Co₄Ga₂Zr₃ (space group C2/m) / r2SCAN (remark: metallic, and in good metals electrons carry most of the heat) / K/μ: 3.03 / longitudinal wave velocity: 4.85 km/s / shear-wave speed c_s: 2.32 km/s / average speed of sound: 2.61 km/s / θ_Debye: 311 K / lower limit of lattice thermal conductivity: 0.85 W/(m·K)